DFT results

Q: What does HISS give for an S vacancy plus N close to the interface between amorphous SiO₂ and a MoS₂ monolayer (z = 1.5 Å into the MoS₂ monolayer, with z = 0 at interface 1) (remark: one site in one model; the same calculation in HSE06 missed its lab check)?
A: The Fermi level at the 0/-1 charge-state crossover, relative to the monolayer MoS₂ VBM is 0.80 eV.